Computed values

Crystal	Symmetry	System	Functional	Result
Ti5Hf2C2N5	P-1	O substituting for N (next to 6 Ti), 1 in 10	PBEsol	electronic density of states near the Fermi level (within about 0.4 eV) 0.338 states/eV per atom
hexagonal WAl₅	P6₃22, #182	Sb_W center, 1 in 8	optB88-vdW	electronic density of states near the Fermi level (within about 0.4 eV) 0.312 states/eV per atom
PuIr2	Fd-3m	-	r2SCAN	electronic density of states near the Fermi level (within about 0.4 eV) 1.614 states/eV per atom; spin polarisation near the Fermi level 69.82 %; largest local spin magnetic moment μ_spin 4.888 Bohr magnetons
hexagonal Hf₃B₂Bi	P6₃/mmc, #194	Hfᵢ⁰ center, 36-atom cell	r2SCAN	electronic density of states near the Fermi level (within about 0.4 eV) 0.417 states/eV per atom
tetragonal CaZrCu₂	P4/mmm, #123	Ti_Zr center, 1 in 8	PBEsol	electronic density of states near the Fermi level (within about 0.4 eV) 0.803 states/eV per atom; spin polarisation near the Fermi level 1.99 %; total magnetic moment per cell 1.645 Bohr magnetons; largest local spin magnetic moment μ_spin 0.246 Bohr magnetons
BaSrCa2Pt	P2/m	-	HSEsol	electronic density of states near the Fermi level (within about 0.4 eV) 0.663 states/eV per atom
orthorhombic Cu2GeSe3	Imm2	Au substituting for Ge, 1 in 5	r2SCAN+SOC	electronic density of states near the Fermi level (within about 0.4 eV) 0.318 states/eV per atom
hexagonal Ti₆CuGa₂	P-62m, #189	Mg_Ti center (12-fold site), 1 in 18	PBEsol	electronic density of states near the Fermi level (within about 0.4 eV) 1.092 states/eV per atom
tetragonal FeCo₄Ga₃	P4/mmm, #123	-	r2SCAN	electronic density of states near the Fermi level (within about 0.4 eV) 0.376 states/eV per atom; largest local spin magnetic moment μ_spin 3.057 Bohr magnetons
HfFeP	Pnma	-	HSE06	electronic density of states near the Fermi level (within about 0.4 eV) 0.451 states/eV per atom
rhombohedral SrMg₄AgZn₂	R-3m, #166	Znᵢ⁰ center, 32-atom cell	LDA	electronic density of states near the Fermi level (within about 0.4 eV) 0.431 states/eV per atom
ZrCo3Ni3Ge6	P31m	-	r2SCAN	electronic density of states near the Fermi level (within about 0.4 eV) 0.593 states/eV per atom
tetragonal Ta₃Nb₄CN₆	I4mm, #107	O_N center (site 3 of 6), 8.33% O	r2SCAN+SOC	electronic density of states near the Fermi level (within about 0.4 eV) 0.377 states/eV per atom
tetragonal Ti₂Al₃	P4/m, #83	-	HSE12s	electronic density of states near the Fermi level (within about 0.4 eV) 0.431 states/eV per atom
hexagonal Sc₂PdGa₃	P6₃/mmc, #194	V_Ga⁰ center, 36-atom cell	PBEsol	electronic density of states near the Fermi level (within about 0.4 eV) 0.798 states/eV per atom
orthorhombic NiPtSi₂	Pmn2₁, #31	-	optB86b-vdW	electronic density of states near the Fermi level (within about 0.4 eV) 0.291 states/eV per atom